Calculated properties

crystal & symmetry & theory & result \\
\hline
NiPt5 & Cmmm & r2SCAN & average on-site harmonic force constant for nickel 101 N/m; average on-site harmonic force constant for platinum 186 N/m \\
SmMn(SeO$_{3}$)$_{2}$Cl & P-1 & r²SCAN+U & average on-site harmonic force constant for samarium 187 N/m; average on-site harmonic force constant for manganese 108 N/m; average on-site harmonic force constant for selenium 549 N/m; average on-site harmonic force constant for chlorine 55 N/m; average on-site harmonic force constant for oxygen 230 N/m \\
Rb$_{2}$PtS$_{2}$ & Immm & r²SCAN+rVV10 & average on-site harmonic force constant for rubidium 38 N/m; average on-site harmonic force constant for platinum 220 N/m; average on-site harmonic force constant for sulfur 134 N/m \\
CsAgBr$_{2}$ & Cmcm & r²SCAN+rVV10 & average on-site harmonic force constant for cesium 24 N/m; average on-site harmonic force constant for silver 41 N/m; average on-site harmonic force constant for bromine 45 N/m \\
AgIn$_{3}$Sb$_{2}$Te$_{2}$ & P-4m2 & r²SCAN+rVV10 & average on-site harmonic force constant for silver 52 N/m; average on-site harmonic force constant for indium 110 N/m; average on-site harmonic force constant for antimony 134 N/m; average on-site harmonic force constant for tellurium 103 N/m \\
FeInF$_{6}$ & P-31c & r²SCAN+U & average on-site harmonic force constant for iron 331 N/m; average on-site harmonic force constant for indium 329 N/m; average on-site harmonic force constant for fluorine 127 N/m \\
MgZr(BO3)2 & R-3 & r2SCAN & average on-site harmonic force constant for magnesium 138 N/m; average on-site harmonic force constant for zirconium 337 N/m; average on-site harmonic force constant for boron 613 N/m; average on-site harmonic force constant for oxygen 331 N/m \\
Sc$_{3}$SnB & Pm-3m & r2SCAN & average on-site harmonic force constant for scandium 126 N/m; average on-site harmonic force constant for tin 73 N/m; average on-site harmonic force constant for boron 177 N/m \\
ordered Mg$_{0.75}$Zn$_{0.25}$O & Cmmm & r2SCAN & average on-site harmonic force constant for magnesium 185 N/m; average on-site harmonic force constant for zinc 149 N/m; average on-site harmonic force constant for oxygen 186 N/m \\
CrB-type ZrAl & - & r2SCAN & average on-site harmonic force constant for zirconium 140 N/m; average on-site harmonic force constant for aluminum 130 N/m \\
Ti$_{6}$Si$_{2}$B & P-62m & r2SCAN & average on-site harmonic force constant for titanium 185 N/m; average on-site harmonic force constant for silicon 170 N/m; average on-site harmonic force constant for boron 158 N/m \\
RbCuBr$_{3}$ & I4/mmm & r²SCAN+rVV10 & average on-site harmonic force constant for rubidium 19 N/m; average on-site harmonic force constant for copper 100 N/m; average on-site harmonic force constant for bromine 54 N/m \\